Calculated properties

AgCdPS4 in I-4 by PBEsol => heat of formation -0.35 eV/atom
RuCo2NiAl2 intermetallic in P3m1, under 7.5 GPa pressure by LDA => D(E) averaged from about 0.2 eV below to about 0.2 eV above EF 1.056 states/eV per atom, DOS spin polarization near EF 6.77 %, maximum spin magnetic moment on a single atom 0.233 μ_B